At the DFT-PBEsol level, LaTaO4 (lanthanum tantalate) (space group P2/c) shows an average distance from La to its 8 nearest neighbors of 2.492 Å.

At the DFT-r2SCAN level, LaY3Ta2Nb2O16 (space group C2) shows an average distance from La to its 8 nearest neighbors of 2.463 Å and an average distance from Y to its 8 nearest neighbors of 2.375 Å.